[rev-vdW-DF2] (-111) face of bare monoclinic HfO2, ordered monolayer of the thiol C11H24S (R-SH → RS* + H*, R = undecyl, H* on a surface anion), 4.58 × 10¹⁴ molecules/cm², 2 per cell (remark: not checked against measurements; protons moved, so the layer isn't quite the equation's product): energy of reaction per attached molecule starting from the unfunctionalised substrate and the gas (negative if downhill) = -1.99 eV, monolayer formation energy per unit area from the uncoated surface and the gas (negative if favourable) = -9.1 eV/nm²